hexagonal WCoB in P-62m, no. 189
functional: r2SCAN
calculated Eg: 0.00 eV